rhombohedral B5PAsSb3 (R3m) by r2SCAN (remark: without LO-TO splitting) -> highest zone-center phonon frequency 752 cm-1
hexagonal Zn2Ti6As (P-62m) by OFR2 -> volume 16.0 Å³/atom
W2MoSi2C5 (P3m1) by rSCAN (remark: doubtful: it includes the strain energy of another functional's geometry) -> formation energy 0.28 eV/atom
hexagonal AlPtTi (P63/mmc) by MS0 -> density of states within about 0.2 eV of the Fermi level 0.600 states/eV per atom